{"formula": "orthorhombic MgBe3S4", "sg": "Pmn2_1", "xc": "HSE06", "ΔHf [eV/atom]": -1.24}
{"formula": "monoclinic CdF2·H2O", "sg": "C2", "xc": "r2SCAN+rVV10", "net magnetization [μ_B/atom]": 0.00}
{"formula": "CdAl3PbAs5", "sg": "P1", "case": "neutral Cd vacancy", "xc": "r²SCAN", "vacancy-induced change in total magnetic moment [μB]": 0.00}
{"formula": "rhombohedral CrVO3", "sg": "R32", "xc": "r2SCAN+U", "net magnetization [μ_B/atom]": 0.00}
{"formula": "Hf3Si2N2", "sg": "P63/mmc", "xc": "r²SCAN", "net magnetization [μ_B/atom]": 0.00}
{"formula": "rhombohedral InTe", "sg": "R3m", "xc": "r2SCAN+rVV10", "net magnetization [μ_B/atom]": 0.00}
{"formula": "BaAc2S4", "sg": "I-42d", "xc": "r2SCAN+rVV10", "compression modulus [GPa]": 66}
{"formula": "triclinic Ni12Pt12Si22BAs", "sg": "P1", "xc": "r²SCAN", "net magnetization [μ_B/atom]": 0.00}
{"formula": "monoclinic Mn3Sc2O6", "sg": "C2/m", "xc": "HSE06", "ΔHf [eV/atom]": -2.66}
{"formula": "hexagonal In3Hf6N4", "sg": "P-6m2", "xc": "r²SCAN", "theoretical density [g/cm^3]": 11.88, "E_hull (compound itself excluded from the hull) [meV per atom]": 79, "energy of cohesion [eV/atom]": 6.18, "density of states at the Fermi level [per eV per atom]": 0.54}
{"formula": "orthorhombic MgAl4As4Te", "sg": "Pca2_1", "xc": "HSE06", "computed E_gap [eV]": 2.30}
{"formula": "Na2IrN", "sg": "P3121", "xc": "r2SCANh", "cell volume per atom [A^3/atom]": 15.6}